Relaxed structures from a DFT study of Cu on Zn's site next to a vacancy of Zn in ZnO (P63mc)

They can include metastable forms and reference structures, such as a clean host or a free molecule. Learned potentials proposed many of the starting structures, and made any amorphous part.

A periodic cell (CuO70Zn68, net moment 3 μB), relaxed in HSE06:
139
Lattice="0 11.2078 -5.2115 8.0885 -8.4059 -5.2115 -8.0885 -8.4059 -5.2115" pbc="T T T"
O 0.021 -9.304 -13.652
O 0.094 -3.794 -13.634
Zn -0.001 -7.45 -13.012
Zn -1.607 -4.672 -13.018
Cu 1.667 -4.636 -12.965
Zn -3.234 -1.867 -13.03
Zn 0.028 -1.862 -13.02
Zn 3.243 -1.898 -12.956
O 1.381 -4.805 -11.179
O -1.62 -10.289 -11.055
O 1.621 -10.284 -11.052
O -3.239 -7.472 -11.061
O -1.658 -4.663 -11.053
O -0.024 -1.863 -11.054
O -3.245 -1.85 -11.055
O 3.224 -1.741 -11.066
O -1.629 0.941 -11.063
O 0.009 -13.089 -11.048
O -0.02 -7.507 -11.047
O 3.224 -7.489 -11.046
O -4.859 0.955 -11.049
O 1.589 0.956 -11.043
O 4.874 0.953 -11.041
Zn 0.033 -14.952 -10.442
Zn -1.609 -12.152 -10.435
Zn 1.634 -12.15 -10.424
Zn 0 -9.367 -10.421
Zn 1.611 -6.577 -10.422
Zn -1.62 -6.534 -10.436
Zn -3.258 -3.717 -10.43
Zn -0.038 -3.716 -10.426
Zn 1.63 -0.95 -10.434
Zn 4.833 -0.966 -10.444
Zn -4.854 -0.913 -10.423
Zn -1.627 -0.916 -10.42
Zn 3.232 1.843 -10.434
Zn -6.459 1.905 -10.437
Zn -3.233 1.888 -10.425
Zn -0.017 1.88 -10.421
Zn 6.479 1.87 -10.427
O -1.599 -12.174 -8.453
O 1.624 -12.16 -8.458
O -3.23 -9.351 -8.461
O 1.615 -6.551 -8.451
O -4.845 -6.532 -8.467
O -1.611 -6.532 -8.458
O -3.241 -3.712 -8.454
O -0.01 -3.727 -8.456
O -3.249 1.889 -8.458
O -4.885 4.653 -8.495
O -1.636 4.683 -8.459
O 4.878 4.671 -8.451
O 0.002 -9.359 -8.445
O 3.234 -9.354 -8.436
O 4.855 -6.564 -8.43
O -6.461 -3.719 -8.45
O 6.497 -3.719 -8.438
O -4.865 -0.891 -8.443
O -1.63 -0.917 -8.445
O 1.592 -0.914 -8.438
O 4.876 -0.917 -8.442
O -0.023 1.889 -8.443
O 3.232 1.872 -8.447
O 6.485 1.883 -8.444
O -6.476 1.984 -8.419
O 1.616 4.675 -8.446
O 3.233 -3.735 -8.186
Zn -4.851 -10.27 -7.821
Zn -1.616 -10.292 -7.826
Zn 1.623 -10.301 -7.802
Zn 4.849 -10.302 -7.802
Zn -3.231 -7.476 -7.845
Zn -0.014 -7.496 -7.823
Zn 3.237 -7.492 -7.81
Zn -4.849 -4.665 -7.837
Zn -1.641 -4.666 -7.827
Zn 1.524 -4.722 -7.806
Zn 4.95 -4.72 -7.836
Zn -6.464 -1.858 -7.814
Zn -0.018 -1.852 -7.815
Zn 6.491 -1.851 -7.826
Zn -3.246 -1.846 -7.815
Zn 3.234 -1.754 -7.841
Zn -4.834 0.964 -7.8
Zn -1.639 0.958 -7.802
Zn 1.595 0.963 -7.826
Zn 4.859 0.953 -7.832
Zn 3.238 3.742 -7.831
Zn -0.025 3.758 -7.807
Zn -1.622 6.539 -7.808
Zn 1.622 6.54 -7.817
Zn -3.257 3.762 -7.741
O -6.454 -7.461 -5.875
O -3.227 -7.467 -5.872
O -4.845 -4.667 -5.865
O -1.615 -4.665 -5.854
O 4.854 -4.675 -5.857
O 3.232 -1.866 -5.863
O -3.135 3.668 -5.85
O 3.231 3.745 -5.853
O -0.006 -7.46 -5.849
O 3.236 -7.475 -5.832
O 6.493 -7.459 -5.828
O 1.617 -4.674 -5.846
O -3.239 -1.874 -5.841
O -0.001 -1.879 -5.84
O -1.617 0.903 -5.831
O 1.608 0.939 -5.843
O 0.017 3.751 -5.836
O -1.593 6.558 -5.833
O 1.63 6.554 -5.841
O 0.026 9.36 -5.825
Zn 1.615 -6.552 -5.207
Zn -4.834 -6.529 -5.248
Zn -1.625 -6.531 -5.213
Zn 4.856 -6.548 -5.221
Zn -3.236 -3.741 -5.21
Zn -0.008 -3.738 -5.203
Zn 3.239 -3.732 -5.221
Zn -4.851 -0.947 -5.201
Zn -1.621 -0.946 -5.202
Zn 1.608 -0.928 -5.226
Zn 4.857 -0.934 -5.229
Zn -3.245 1.893 -5.217
Zn -0.025 1.884 -5.229
Zn 3.229 1.875 -5.237
Zn -1.659 4.675 -5.23
Zn 1.615 4.682 -5.221
Zn 0.009 7.483 -5.213
O -3.238 -3.753 -3.244
O 0.006 -3.735 -3.23
O 3.243 -3.733 -3.245
O -1.616 -0.953 -3.221
O 1.622 -0.937 -3.246
O -0.003 1.871 -3.24
Zn 0.009 -1.871 -2.599
Zn -1.605 0.913 -2.608
Zn 1.623 0.939 -2.645
Zn 0.022 3.738 -2.616

A periodic cell (CuO70Zn68, charge -1, net moment 2 μB), relaxed in HSE06:
139
Lattice="0 11.2078 -5.2115 8.0885 -8.4059 -5.2115 -8.0885 -8.4059 -5.2115" pbc="T T T"
O 0.018 -9.31 -13.657
O 0.094 -3.796 -13.642
Zn -3.242 -1.862 -13.065
Zn 0 -7.457 -13.014
Zn -1.602 -4.676 -13.015
Cu 1.669 -4.643 -12.983
Zn 0.035 -1.865 -13.019
Zn 3.245 -1.892 -12.985
O 1.387 -4.809 -11.198
O 0.02 -13.089 -11.053
O -1.609 -10.285 -11.053
O 1.627 -10.276 -11.059
O -3.23 -7.462 -11.053
O 3.224 -7.485 -11.053
O -3.241 -1.851 -11.074
O -0.014 -1.87 -11.055
O 3.226 -1.699 -11.112
O -4.86 0.947 -11.076
O -1.624 0.932 -11.066
O -0.009 -7.502 -11.049
O -1.642 -4.66 -11.049
O 1.588 0.953 -11.039
O 4.876 0.951 -11.036
Zn -6.455 1.897 -10.453
Zn 0.031 -14.95 -10.449
Zn -1.61 -12.156 -10.44
Zn 1.633 -12.144 -10.437
Zn 0.004 -9.362 -10.42
Zn 1.62 -6.566 -10.403
Zn -1.609 -6.532 -10.434
Zn -3.248 -3.715 -10.439
Zn -0.015 -3.72 -10.409
Zn 1.642 -0.96 -10.415
Zn 4.824 -0.976 -10.425
Zn -4.852 -0.917 -10.442
Zn -1.621 -0.928 -10.427
Zn 3.232 1.837 -10.428
Zn -3.234 1.876 -10.449
Zn -0.016 1.871 -10.412
Zn 6.479 1.864 -10.418
O 1.621 -12.153 -8.474
O -3.22 -9.351 -8.455
O -4.845 -6.533 -8.465
O -1.611 -6.535 -8.456
O -6.465 -3.721 -8.454
O -3.238 -3.713 -8.46
O -0.011 -3.734 -8.451
O -4.865 -0.894 -8.457
O -1.625 -0.924 -8.45
O -3.25 1.873 -8.483
O -4.881 4.654 -8.512
O -1.628 4.687 -8.474
O -1.587 -12.173 -8.448
O 0.008 -9.356 -8.445
O 3.234 -9.351 -8.433
O 1.61 -6.554 -8.444
O 4.858 -6.563 -8.429
O 6.491 -3.726 -8.437
O 1.597 -0.913 -8.432
O 4.868 -0.919 -8.435
O -0.023 1.884 -8.434
O 3.232 1.87 -8.44
O 6.484 1.877 -8.435
O -6.476 1.976 -8.434
O 1.614 4.662 -8.434
O 4.882 4.659 -8.441
O 3.225 -3.741 -8.154
Zn -4.852 -10.288 -7.863
Zn -3.228 -7.479 -7.85
Zn 4.84 -4.662 -7.864
Zn 3.232 -1.881 -7.866
Zn 1.631 6.544 -7.851
Zn -1.608 -10.294 -7.831
Zn 1.626 -10.3 -7.796
Zn 4.847 -10.301 -7.794
Zn -0.003 -7.486 -7.818
Zn 3.237 -7.474 -7.806
Zn -4.849 -4.663 -7.848
Zn -1.625 -4.665 -7.831
Zn 1.624 -4.668 -7.823
Zn -6.466 -1.859 -7.823
Zn -0.002 -1.863 -7.816
Zn 6.473 -1.863 -7.829
Zn -3.243 -1.847 -7.823
Zn 1.6 0.947 -7.819
Zn 4.851 0.935 -7.825
Zn -4.834 0.961 -7.805
Zn -1.642 0.951 -7.803
Zn 3.24 3.738 -7.828
Zn -3.249 3.753 -7.78
Zn -0.029 3.755 -7.801
Zn -1.627 6.537 -7.806
O -6.454 -7.463 -5.878
O -3.227 -7.47 -5.875
O -4.846 -4.664 -5.874
O -1.627 -4.665 -5.859
O -3.097 3.642 -5.905
O 1.63 6.553 -5.859
O -0.011 -7.476 -5.845
O 3.236 -7.486 -5.825
O 6.5 -7.472 -5.823
O 1.579 -4.699 -5.805
O 4.888 -4.697 -5.822
O -3.244 -1.867 -5.849
O -0.009 -1.878 -5.836
O 3.232 -1.828 -5.824
O -1.622 0.899 -5.833
O 1.601 0.95 -5.835
O 3.236 3.745 -5.846
O 0.016 3.754 -5.831
O -1.599 6.553 -5.833
O 0.024 9.353 -5.823
Zn -4.834 -6.528 -5.263
Zn 3.237 -3.737 -5.335
Zn 1.612 -6.555 -5.204
Zn -1.619 -6.53 -5.225
Zn 4.859 -6.549 -5.22
Zn -3.237 -3.734 -5.221
Zn -0.009 -3.743 -5.204
Zn -4.85 -0.937 -5.196
Zn -1.623 -0.945 -5.198
Zn 1.609 -0.928 -5.229
Zn 4.856 -0.935 -5.233
Zn -3.249 1.903 -5.203
Zn -0.035 1.887 -5.23
Zn 3.23 1.871 -5.238
Zn -1.675 4.671 -5.217
Zn 1.615 4.685 -5.229
Zn 0.007 7.472 -5.22
O -3.232 -3.744 -3.259
O 3.243 -3.739 -3.289
O -0.004 -3.732 -3.221
O -1.622 -0.948 -3.217
O 1.612 -0.934 -3.239
O -0.004 1.869 -3.239
Zn 0.001 -1.869 -2.599
Zn -1.617 0.926 -2.604
Zn 1.62 0.938 -2.649
Zn 0.003 3.739 -2.622

A periodic cell (CuO70Zn68, charge -1, net moment 2 μB), relaxed in HSE06:
139
Lattice="0 11.2078 -5.2115 8.0885 -8.4059 -5.2115 -8.0885 -8.4059 -5.2115" pbc="T T T"
O 0.014 -9.493 -13.718
O -0.012 -3.711 -13.655
Zn -1.622 -4.699 -13.022
Zn 1.592 -4.611 -13.029
Zn -3.244 -1.861 -13.023
Zn -0.008 -1.849 -13.023
Zn 3.247 -1.849 -13.022
O -0.007 -13.069 -11.054
O 3.247 -7.463 -11.078
O 1.631 -4.662 -11.072
O 4.884 0.929 -11.076
O -1.633 -10.285 -11.043
O 1.633 -10.293 -11.042
O -3.259 -7.475 -11.038
O -1.624 -4.652 -11.036
O -3.236 -1.867 -11.041
O 0.007 -1.868 -11.042
O 3.246 -1.86 -11.046
O -4.891 0.901 -11.035
O -1.632 0.927 -11.043
O 1.635 0.932 -11.046
O 0.011 -7.468 -10.773
Zn 0 -9.327 -10.469
Zn -1.605 -6.551 -10.471
Zn 0.005 1.875 -10.459
Zn -0.045 -14.927 -10.42
Zn -1.63 -12.138 -10.428
Zn 1.613 -12.146 -10.421
Zn 1.61 -6.543 -10.437
Zn -3.246 -3.745 -10.428
Zn 0 -3.748 -10.426
Zn 3.245 -3.731 -10.426
Zn -4.871 -0.974 -10.42
Zn -1.616 -0.941 -10.42
Zn 1.627 -0.932 -10.418
Zn 4.873 -0.924 -10.413
Cu -6.481 1.867 -10.406
Zn -3.254 1.85 -10.418
Zn 3.27 1.852 -10.408
Zn 6.495 1.872 -10.372
O -6.138 2.062 -8.683
O 3.246 -9.339 -8.452
O 4.851 -6.539 -8.463
O 0.002 1.87 -8.468
O 6.35 1.958 -8.497
O -1.617 4.668 -8.478
O 1.613 4.659 -8.472
O -1.628 -12.143 -8.442
O 1.623 -12.147 -8.439
O -3.251 -9.352 -8.431
O 0.002 -9.383 -8.428
O -4.872 -6.551 -8.44
O -1.657 -6.531 -8.428
O 1.656 -6.521 -8.42
O -6.455 -3.762 -8.446
O -3.24 -3.741 -8.443
O 0.003 -3.74 -8.444
O 3.232 -3.732 -8.448
O 6.446 -3.744 -8.446
O -4.843 -0.952 -8.446
O -1.615 -0.941 -8.439
O 1.614 -0.939 -8.439
O 4.842 -0.937 -8.444
O -3.21 1.863 -8.443
O 3.22 1.856 -8.438
O -4.845 4.693 -8.44
O 4.835 4.699 -8.434
Zn -0.002 -7.477 -7.935
Zn -4.866 -10.278 -7.819
Zn -1.619 -10.274 -7.82
Zn 1.625 -10.272 -7.819
Zn 4.863 -10.271 -7.827
Zn -3.246 -7.477 -7.823
Zn 3.245 -7.476 -7.809
Zn -4.854 -4.682 -7.818
Zn -1.62 -4.68 -7.83
Zn 1.623 -4.67 -7.813
Zn 4.848 -4.672 -7.818
Zn -6.502 -1.855 -7.815
Zn -3.232 -1.882 -7.817
Zn 0.004 -1.877 -7.821
Zn 3.245 -1.864 -7.816
Zn 6.503 -1.819 -7.822
Zn -4.817 0.888 -7.822
Zn -1.596 0.93 -7.826
Zn 1.618 0.935 -7.825
Zn 4.911 0.942 -7.819
Zn -3.231 3.738 -7.832
Zn -0.002 3.737 -7.833
Zn 3.24 3.723 -7.832
Zn -1.617 6.533 -7.838
Zn 1.614 6.521 -7.84
O -0.008 -7.478 -5.897
O 6.464 -7.467 -5.866
O -0.011 3.747 -5.853
O -3.224 3.751 -5.852
O 1.616 6.53 -5.876
O -1.609 6.562 -5.873
O 0.083 9.389 -5.86
O -6.524 -7.481 -5.83
O -3.267 -7.493 -5.833
O 3.243 -7.488 -5.832
O -4.861 -4.692 -5.836
O -1.625 -4.673 -5.843
O 1.615 -4.672 -5.831
O 4.845 -4.683 -5.838
O -3.237 -1.868 -5.838
O -0.001 -1.87 -5.839
O 3.231 -1.872 -5.834
O -1.616 0.936 -5.846
O 1.601 0.938 -5.841
O 3.221 3.738 -5.844
Zn -1.62 -6.558 -5.255
Zn -4.878 -6.555 -5.203
Zn 1.606 -6.561 -5.247
Zn 4.855 -6.553 -5.192
Zn -3.246 -3.743 -5.224
Zn -0.006 -3.743 -5.224
Zn 3.237 -3.741 -5.213
Zn -4.864 -0.926 -5.219
Zn -1.62 -0.931 -5.224
Zn 1.62 -0.928 -5.227
Zn 4.858 -0.93 -5.212
Zn -3.233 1.884 -5.225
Zn -0.006 1.886 -5.216
Zn 3.228 1.87 -5.218
Zn -1.613 4.707 -5.203
Zn 1.606 4.68 -5.206
Zn 0.013 7.49 -5.17
O -3.231 -3.731 -3.25
O 0 -3.728 -3.244
O 3.227 -3.729 -3.234
O -1.606 -0.931 -3.245
O 1.62 -0.923 -3.243
O -0.008 1.882 -3.24
Zn 0.008 -1.864 -2.643
Zn -1.623 0.942 -2.617
Zn 1.595 0.943 -2.612
Zn -0.01 3.766 -2.616
